Within LAK on r²SCAN geometries, Ta-doped InGaZnO4 (R3m, 25% of Ga sites substituted, 3.1×10²¹ cm⁻³) (Ga/Zn layer-ordered crystal, periodic neutral dopants, pristine r2SCAN cell, no SOC) (remark: not checked against measurements; dopant states pin the Fermi level, so the carrier count is an estimate) is found to have a mean energy of the lowest minority-spin Ta d level in the conduction band (above the valence band edge) of 4.91 eV, a bottom of the lowest minority-spin Ta d level in the conduction band (above the valence band edge) of 4.79 eV, a top of the lowest minority-spin Ta d level in the conduction band (above the valence band edge) of 5.13 eV, a filling of the lowest minority-spin Ta d level in the conduction band of 0.0 % and a share on Ta of the lowest minority-spin Ta d level in the conduction band of 55 %.